Calculated properties

* delta-titanium dihydride: DFT-PBEsol density of states within about 0.2 eV of the Fermi energy 0.561 states/eV per atom, mean carrier speed at the Fermi energy 1.949 10⁵ m/s
* WReS₂Se₂ [R3m]: optB88-vdW enthalpy of formation -0.53 eV per atom
* Y₂CoMnO₆ [P2₁/c]: PBE+U largest local magnetic moment (spin contribution) 3.260 μB
* Rb₅Br₄I [P4/mmm], at a pressure of 1.5 GPa: HSE06@PBE calculated band gap 4.58 eV
* MgInAlO₄ [R3m], uniaxial strain ε = -1% along [11̄00]: DFT-PBEsol lowest ω_opt(Γ) (< 0 if imaginary) 116.5 1/cm
* KSrZrNbO₆ [P4₂/mmc]: DFT-PBEsol average volume per atom 13.4 Å³ per atom
* In₂AlPAs₂ [Imm2]: optB86b-vdW CBM effective mass 0.05 mₑ
* CuPt-ordered InGaSb2 [R3m], -1.6% biaxial strain in the (0001) plane: PBE+D3(BJ) lowest ω_opt(Γ) (< 0 if imaginary) 57.11 1/cm